Calculated properties

wurtzite GaN, calcium on the gallium site complexed with cadmium on the gallium site (Ca_Ga–Cd_Ga), defect charge +1, electron spin 3/2, point symmetry ~C1 by DFT-HSE06 (remark: a state with opposed spins is lower; the ground state is unsure) => total spin population on the Ca atoms 0.07 electrons, total spin population on the Cd atoms 0.06 electrons, total spin population on the Ga atoms -0.08 electrons, total spin population on the N atoms 2.95 electrons